Calculated properties

MnNiAl in P4/nmm | r2SCAN meta-GGA | elastic constant C33 261.1 GPa | elastic constant C44 157.3 GPa | ν_VRH 0.277 | polycrystalline longitudinal sound velocity 7.109 km s⁻¹ | polycrystalline shear wave velocity 3.951 km s⁻¹ | Debye temperature from elastic constants 583.6 K